First-principles data

Compound	Symmetry	System	Theory	Remark	Result	experiment
cubic calcium silver oxide Ca₃AgO (211) surface	#221	-	r2SCAN meta-GGA	-	E_surf 0.74 J/m^2	-
tetragonal ruthenium zinc silicide Ru₄ZnSi₃	#123	-	r2SCAN meta-GGA	-	crystal density 9.20 g/cm^3; decomposition energy ΔEd (compound minus competing phases) 7 meV per atom; cohesive energy per atom 5.63 eV per atom; electronic DOS g(EF) 0.44 per eV per atom	-
triclinic Sr₉Ru₁₆O₅₂	#2	-	r2SCAN meta-GGA	-	crystal density 5.01 g/cm^3; decomposition energy ΔEd (compound minus competing phases) 18 meV per atom; cohesive energy per atom 5.06 eV per atom	-
monoclinic bismuth oxide BiO₂ (110) surface	#15	-	r2SCAN meta-GGA	may be polar	E_surf 1.06 J/m^2	-
hexagonal La-Mg-Zn compound LaMg₄Zn	#187	-	revTPSS	-	crystal density 3.50 g/cm^3; electronic DOS g(EF) 0.51 per eV per atom	-
rhombohedral Sn₄TeS₃	#146	-	HSE06 with spin-orbit coupling	-	computed band gap 0.75 eV	-
tetragonal Co₂Y₃B₂N₃	#139	neutral vacant N site (Va_N)	r2SCAN meta-GGA	-	vacancy-induced change in total magnetic moment 0.00 μ_B	-
triclinic cadmium beryllium gallium sulfide Cd₂₇Be₆Ga₂S₃₅	#1	-	r²SCANh	-	cell volume per atom 22.8 Å3/atom	-
monoclinic Ag₆As₄O₁₃F (311̄) surface	#8	-	r2SCAN meta-GGA	-	E_surf 0.34 J/m^2	-
beta-GaS	#194	-	HSE06 hybrid DFT	-	computed band gap 2.29 eV	band gap 2.5 eV
monoclinic Sn₃GeP₄O₁₆	#4	-	HSE06 hybrid DFT	-	computed direct gap Eg^dir 4.93 eV; computed energy gap including spin-orbit interaction 4.82 eV	-
rhombohedral Nb₃Ti₅B₈C₄	#166	-	r2SCAN meta-GGA	-	cell volume per atom 9.5 Å3/atom	-
orthorhombic Na₃HI₂	#63	spin-unpolarized	r²SCAN+rVV10	-	computed direct gap Eg^dir 4.46 eV	-
Rb2Ti2Nb5O10	I4/mmm	(001) surface	r2SCAN meta-GGA	-	WF 1.58 eV	-
hexagonal nickel tantalum silicide Ni₂TaSi (112̄0) surface	#194	spin-unpolarized	DFT (PBEsol)	-	E_surf 2.66 J/m^2	-
orthorhombic Sn₈BePd₃₉Sc₇Si (010) surface	#44	-	DFT (PBEsol)	-	WF 4.65 eV	-
monoclinic SbAsSeS₂	#14	-	evGW0	-	computed band gap 2.63 eV	-
trigonal strontium tantalum oxide SrTa₂O₆ (101̄2) surface	#162	-	r2SCAN meta-GGA	-	E_surf 0.81 J/m^2	-
orthorhombic calcium indium nitride CaInN	#51	-	r2SCAN meta-GGA	-	magnetization M 0.00 μB/atom	-
hexagonal thulium copper antimonide Tm₆CuSb₂	#189	-	r2SCAN meta-GGA	-	formation energy per atom -0.68 eV per atom	-
monoclinic WLaCaLiO₆	#4	-	r2SCAN meta-GGA	-	crystal density 5.59 g/cm^3; decomposition energy ΔEd (compound minus competing phases) 37 meV per atom; cohesive energy per atom 6.24 eV per atom	-
TiNi15Cu14H16	P4	(001) surface	RPBE	-	RPBE-calculated oxygen adsorption energy ΔE_O* -0.29 eV; adsorption energy of CO calculated with the RPBE functional -0.97 eV; DFT-RPBE adsorption energy of atomic oxygen minus that of CO 0.68 eV	-
rhombohedral Sr₆O₅Cl₂	#166	-	r²SCAN+rVV10	-	cell volume per atom 19.6 Å3/atom	-
Ag3SF	P-1	-	r²SCAN+rVV10	-	bulk modulus 75 GPa	-